formula & method & remark & E_th (thermochemical, 0 K) [eV] \\
\hline
gas-phase DEA channel TiF3(NH2) + e⁻ → TiF3⁻ + NH2 & B2GP-PLYP-D3(BJ)//ωB97X-D3(BJ) & not checked against measurements & 2.64 \\
gas-phase electron-impact dissociative ionization e + BH(NH3) → BH⁺ + NH3 + 2e & r2SCAN-D4//ωB97X-D3(BJ) & not checked against measurements; a ground state's spin is unsure & 10.51 \\
gas-phase ion-pair formation e⁻ + GaMe(NHMe) → GaMe⁺ + NHMe⁻ + e⁻ & CCSD(T)//ωB97X-D3(BJ) & not checked against measurements & 9.29 \\
electron-induced dipolar dissociation of gaseous TaCl4(OAc) into Cl⁻ and TaCl3(OAc)⁺ & B2GP-PLYP-D3(BJ)//ωB97X-D3(BJ) & not checked against measurements & 7.07 \\
the gas-phase dissociative electron attachment e⁻ + GaH2Me → GaH2 + CH3⁻ & B2GP-PLYP-D3(BJ)//ωB97X-D3(BJ) & not checked against measurements & 3.23 \\
gas-phase dissociative electron attachment e⁻ + TeMe(vinyl) → TeMe⁻ + C2H3 & B2GP-PLYP-D3(BJ)//ωB97X-D3(BJ) & not checked against measurements & 1.03 \\
gas-phase electron-impact dissociative ionization e + GaF3(C2H4) → GaF3⁺ + C2H4 + 2e & ωB97M-V//ωB97X-D3(BJ) & not checked against measurements & 14.54 \\
e + SbBr → Sb+ + Br- + e (ion-pair production, gas phase) & r2SCAN-D4//ωB97X-D3(BJ) & not checked against measurements; an atom's spin-orbit lowering may be too small & 8.30 \\
gas-phase ion-pair formation e⁻ + SrCp2 → SrCp⁺ + Cp⁻ + e⁻ & B2GP-PLYP-D3(BJ)//ωB97X-D3(BJ) & not checked against measurements & 6.98 \\
dissociative attachment process e + TaCl2(OH) → Cl + TaCl(OH)⁻ in the gas phase & r2SCAN-D4//ωB97X-D3(BJ) & not checked against measurements; a ground state's spin is unsure & 4.17 \\
electron-induced dipolar dissociation of gaseous AsCl2Br into Br⁻ and AsCl2⁺ & B2GP-PLYP-D3(BJ)//ωB97X-D3(BJ) & not checked against measurements & 7.93 \\
dissociative ionization of gaseous MoCl5(AsH3) by electron impact to give MoCl5 + AsH3⁺ + 2 e⁻ & B2GP-PLYP-D3(BJ)//ωB97X-D3(BJ) & not checked against measurements & 10.27 \\